Calculated properties

ωB97M-V/SMD//B3LYP-D4 gives aqueous Si-Ge scission with F⁻ as the etching species (SiF₃-Ge(GeH₃)₃ cluster for SiGe) (with 3 extra explicit water molecules and 1 M etchant, via an associative route) (remark: this method missed its lab check) a ΔEel (separated reactants → INT1 adduct) of -95.0 kJ/mol, a TS2 electronic energy referenced to the free reactants (Si-O bond-forming step) of -80.3 kJ/mol, an electronic energy of the adduct intermediate IM2 with respect to the separated reactants of -101.0 kJ/mol, a ΔE(TS3, Si–Ge cleavage) relative to isolated reactants of -73.6 kJ/mol, a third-intermediate electronic energy relative to separated reactants, after bond scission with a new group on the centre of -77.8 kJ/mol and an electronic energy of the 4th TS (H is transferred) minus the sum of the electronic energies of the isolated reactants of -72.3 kJ/mol.